Computed values

Task: estimate the HSE06-D3(BJ)//r2SCAN+rVV10 result for the reaction O-H* + HfCp(NMe2)3 → O-Hf(NMe2)3* + CpH (first ligand exchange) on α-cristobalite SiO2(101) with 4.9 single silanols per nm² (1.63 nm² cell) (remark: not checked against measurements; includes a rearrangement after desorption; other bonds change too).
Answer: desorption energy of the gaseous product -0.58 eV

Task: estimate the HSE06-D3(BJ)//r2SCAN+rVV10 result for the reaction AsH3(g) + Cl* → AsH2* + HCl(g) (exchange with a surface group; the two bonds swap partners) at a surface Si atom on Cl-covered Si(001)-2×1 (2.36 nm² cell) (remark: not checked against measurements; includes a rearrangement after desorption).
Answer: desorption energy of the gaseous product -0.18 eV